Task: estimate the RPBE//rev-vdW-DF2 result for SiH$_3$Cl* on the Ni-terminated δ-Ni$_2$Si(100) surface (axes b < a < c) (remark: the same calculation in rev-vdW-DF2 missed its lab check).
Answer: adsorption energy ΔE$_{ads}$ (exothermic negative) -1.07 eV and formation energy w.r.t. SiH$_4$(g) + HCl(g) + H$_2$(g) -1.75 eV

Task: estimate the r2SCAN+rVV10 result for MoCl$_5$ adsorbed on the bare (111) facet of Rh (molecularly adsorbed at 1.01 per nm²) (remark: this method missed its lab check; the clean slab may have lower forms).
Answer: adsorbate binding energy E$_b$ (more negative = stronger binding) -5.09 eV

Q: What does RPA@PBEsol//r2SCAN+rVV10 give for SiH$_4$ on the (0001) face of β-Si$_3$N$_4$ carrying 6.0 Si–H and 6.0 NH per square nanometre (molecularly adsorbed at 0.67 per nm²) (remark: not checked against measurements)?
A: The adsorbate binding energy E$_b$ (more negative = stronger binding) is -0.14 eV.

Task: estimate the optB88-vdW//rev-vdW-DF2 result for RhCl(CO)$_2$ on Si-terminated RhSi(011) (MnP prototype, axes b < a < c) (remark: the same calculation in rev-vdW-DF2 missed its lab check).
Answer: adsorption energy ΔE$_{ads}$ (exothermic negative) -3.46 eV and ΔE$_{form}$, energy zero set by solid Rh and CH$_4$, H$_2$O, HCl and H$_2$ gases 1.33 eV

Task: estimate the ωB97M-V//r2SCAN+rVV10 result for Hf(NEtMe)4 adsorbed on Si(100)-(2×1), with one NH2 and one H on each dimer, and every NH2 on the same side of the row (molecularly adsorbed at 0.42 per nm²) (remark: not checked against measurements).
Answer: adsorbate binding energy E$_b$ (more negative = stronger binding) -1.03 eV

Q: What does ωB97M-V//r2SCAN+rVV10 give for SiMe3(NMe2) adsorbed on bare bixbyite In2O3(111) (molecularly adsorbed at 0.56 per nm²) (remark: not checked against measurements)?
A: The adsorbate binding energy E$_b$ (more negative = stronger binding) is -1.50 eV.

Task: estimate the rev-vdW-DF2 result for MeNH2 adsorbed on bare Cu(111) (molecularly adsorbed at 1.14 per nm²) (remark: the same calculation in r2SCAN+rVV10 missed its lab check).
Answer: adsorbate binding energy E$_b$ (more negative = stronger binding) -0.83 eV

Q: What does rev-vdW-DF2 give for SiBr2 adsorbed on Si-terminated tetragonal MoSi2(112) (remark: this method missed its lab check)?
A: The adsorption energy ΔE$_{ads}$ (exothermic negative) is -2.22 eV and the formation energy w.r.t. HBr(g) + SiH$_4$(g) + H$_2$(g) is -2.44 eV.

Q: What does ωB97M-V//r2SCAN+rVV10 give for WF$_6$ on amorphous SiO$_2$ with 4.1 Si-CH$_3$ groups/nm² (molecularly adsorbed at 0.69 per nm²) (remark: not checked against measurements; one small patch, and a learned potential made the glass)?
A: The adsorbate binding energy E$_b$ (more negative = stronger binding) is -0.46 eV.

Task: estimate the vdW-DF2 result for CF$_3$COOH adsorbed on the bare (0001) facet of Ru (molecularly adsorbed at 0.99 per nm²) (remark: the same calculation in r2SCAN+rVV10 missed its lab check).
Answer: adsorbate binding energy E$_b$ (more negative = stronger binding) -0.60 eV

Q: What does optB88-vdW//rev-vdW-DF2 give for Al(N(CH3)2)2(acac) adsorbed on Al/Ni-terminated NiAl(110) (acac: acetylacetonate) (remark: the same calculation in rev-vdW-DF2 missed its lab check)?
A: The adsorption energy ΔE$_{ads}$ (exothermic negative) is -2.23 eV and the ΔE$_{form}$, energy zero set by solid Al and CH$_4$, H$_2$O, NH$_3$ and H$_2$ gases is 4.10 eV.

Task: estimate the r2SCAN+rVV10 result for tricarbonyl(2,3-dimethylbutadiene)ruthenium adsorbed on bare Mo(110) (molecularly adsorbed at 0.89 per nm²) (remark: this method missed its lab check; at best metastable, as a reacted form is lower in r2SCAN+rVV10).
Answer: adsorbate binding energy E$_b$ (more negative = stronger binding) -5.60 eV

Q: What does HSE06-D3//r2SCAN+rVV10 give for Mo(CO)6 adsorbed at the bare (010) face of α-MoO3 (associative (non-dissociative) adsorption at 0.77 nm⁻²) (remark: not checked against measurements)?
A: The adsorbate binding energy E$_b$ (more negative = stronger binding) is -0.48 eV.

Task: estimate the RPBE//rev-vdW-DF2 result for SiI$_2$ adsorbed on the TiSi$_2$ (131) facet terminated by silicon and titanium (C54 structure, a axis shortest, c axis longest) (remark: the same calculation in rev-vdW-DF2 missed its lab check; some starts fell apart, so it may be short-lived).
Answer: adsorption energy ΔE$_{ads}$ (exothermic negative) -2.15 eV and formation energy w.r.t. HI(g) + SiH$_4$(g) + H$_2$(g) -2.18 eV

Task: estimate the optB88-vdW//rev-vdW-DF2 result for SiH$_2$Cl$_2$ on the Ni/Si-terminated NiSi(010) surface (b < a < c setting) (remark: the same calculation in rev-vdW-DF2 missed its lab check).
Answer: adsorption energy ΔE$_{ads}$ (exothermic negative) -0.86 eV and formation energy w.r.t. HCl(g) + SiH$_4$(g) + H$_2$(g) -2.51 eV

Task: estimate the optB88-vdW//rev-vdW-DF2 result for atomic Cl adsorbed on Mo/N-terminated β-Mo2N(001) (remark: the same calculation in rev-vdW-DF2 missed its lab check).
Answer: adsorption energy ΔE$_{ads}$ (exothermic negative) -4.22 eV and formation energy relative to HCl(g) and H$_2$(g) -2.02 eV

Q: What does r2SCAN+rVV10//rev-vdW-DF2 give for O-precovered Ir(111) (5.8 O per nm²) with adsorbed HCl (A = 1.03 nm²) (remark: the same calculation in rev-vdW-DF2 missed its lab check on clean surfaces; an adsorbed state may be short-lived)?
A: The adsorption energy ΔE$_{ads}$ (exothermic negative) is -0.66 eV and the change in adsorption energy relative to the clean surface (positive = weaker binding) is -0.26 eV.

Q: What does r2SCAN+rVV10 give for adsorbed AlCl3 on Ge(110):H with every surface Ge site bearing one H (associative (non-dissociative) adsorption at 0.74 nm⁻²) (remark: not checked against measurements; counts from the monomer, though the vapour can be largely dimers)?
A: The adsorbate binding energy E$_b$ (more negative = stronger binding) is -0.76 eV.

Q: What does RPBE-D3//r2SCAN+rVV10 give for atomic H adsorbed on hydroxylated monoclinic ZrO$_2$(001), with 7.5 bridging OH per nm² (coverage of 0.93 nm⁻²) (remark: not checked against measurements)?
A: The adsorbate binding energy E$_b$ (more negative = stronger binding) is -0.82 eV and the binding energy relative to ½ H$_2$ (negative = more stable than ½ H$_2$) is 1.47 eV.

Task: estimate the rev-vdW-DF2 result for SiMe3F adsorbed on bare W(110) (molecularly adsorbed at 0.88 per nm²) (remark: the same calculation in r2SCAN+rVV10 missed its lab check).
Answer: adsorbate binding energy E$_b$ (more negative = stronger binding) -0.54 eV

Task: estimate the rev-vdW-DF2 result for cyclo[CH(SiH3)CHCHCHCH] adsorbed on Si-terminated PtSi(011) (axes b < a < c) (remark: this method missed its lab check).
Answer: adsorption energy ΔE$_{ads}$ (exothermic negative) -2.02 eV and formation energy w.r.t. SiH$_4$(g) + CH$_4$(g) + H$_2$(g) 3.97 eV

Q: What does r2SCAN+rVV10 give for AlMe2(OiPr) adsorbed on bare Pt(111) (molecularly adsorbed at 0.94 per nm²) (remark: this method missed its lab check; partly dissociated, with a bond stretched by over 18%; counts from the monomer, though the vapour can be largely dimers)?
A: The adsorbate binding energy E$_b$ (more negative = stronger binding) is -3.06 eV.

Q: What does HSE06-D3//r2SCAN+rVV10 give for adsorbed SbCl$_3$ on hydroxylated alpha-Al$_2$O$_3$(0001), 15.3 bridging OH/nm² (molecularly adsorbed at 0.73 per nm²) (remark: not checked against measurements)?
A: The adsorbate binding energy E$_b$ (more negative = stronger binding) is -1.17 eV.

Task: estimate the RPBE-D3//r2SCAN+rVV10 result for H2O adsorbed on aminated monoclinic HfO2(001), with 3.8 bridging NH2 and 3.8 bridging OH per nm² (coverage 0.95 per nm², intact) (remark: not checked against measurements; the surface is metastable, as it has a lower form; at best metastable, as a reacted form is lower in r2SCAN+rVV10).
Answer: adsorbate binding energy E$_b$ (more negative = stronger binding) -0.60 eV

Q: What does r2SCAN+rVV10//rev-vdW-DF2 give for Si2H6 adsorbed on Si-terminated NiSi2(111) precovered with 3.3 acac per nm² (1.54 nm² cell, acac: acetylacetonate) (remark: the same calculation in rev-vdW-DF2 missed its lab check on clean surfaces)?
A: The adsorption energy ΔE$_{ads}$ (exothermic negative) is -0.29 eV.

Task: estimate the ωB97M-V//r2SCAN+rVV10 result for N$_2$O on unpassivated Cu$_2$O(111) (molecularly adsorbed at 0.81 per nm²) (remark: distant slab atoms move, so it may depend on the cell's size; the surface is metastable, as it has a lower form).
Answer: adsorbate binding energy E$_b$ (more negative = stronger binding) -0.66 eV

Q: What does r2SCAN+rVV10//rev-vdW-DF2 give for CH$_3$C(CH$_2$)NH$_2$ adspecies on the Al termination of CuAl$_2$(001) (theta phase) (remark: the same calculation in rev-vdW-DF2 missed its lab check)?
A: The adsorption energy ΔE$_{ads}$ (exothermic negative) is -2.10 eV and the formation energy w.r.t. CH$_4$(g) + NH$_3$(g) + H$_2$(g) is 1.55 eV.

Task: estimate the RPBE-D3//r2SCAN+rVV10 result for H2O adsorbed on hydroxylated MgO(111), with 13.1 bridging OH per nm² (molecularly adsorbed at 1.09 per nm²) (remark: not checked against measurements).
Answer: adsorbate binding energy E$_b$ (more negative = stronger binding) -0.50 eV

Task: estimate the RPBE//rev-vdW-DF2 result for NO adsorbed on (100)-oriented CoSi with Co/Si termination after predeposition of 15.4 Si atoms/nm² (A = 1.17 nm²) (remark: the same calculation in rev-vdW-DF2 missed its lab check on clean surfaces; the surface itself rearranges).
Answer: adsorption energy ΔE$_{ads}$ (exothermic negative) -1.89 eV and change in adsorption energy relative to the clean surface (positive = weaker binding) 0.20 eV

Q: What does optB88-vdW//rev-vdW-DF2 give for WBr5 adsorbed on Si-terminated tetragonal WSi2(112) (remark: the same calculation in rev-vdW-DF2 missed its lab check)?
A: The adsorption energy ΔE$_{ads}$ (exothermic negative) is -3.39 eV and the formation energy relative to W(s), HBr(g) and H$_2$(g) is -4.69 eV.

Q: What does rev-vdW-DF2 give for SiCl$_4$* on Si-terminated HfSi(210) (cell axes b < c < a) (remark: this method missed its lab check)?
A: The adsorption energy ΔE$_{ads}$ (exothermic negative) is -0.64 eV and the formation energy w.r.t. HCl(g) + SiH$_4$(g) + H$_2$(g) is -3.80 eV.

Q: What does rev-vdW-DF2 give for TMSDMA on the clean Ni(111) surface (molecularly adsorbed at 1.20 per nm²) (remark: the same calculation in r2SCAN+rVV10 missed its lab check)?
A: The adsorbate binding energy E$_b$ (more negative = stronger binding) is -0.97 eV.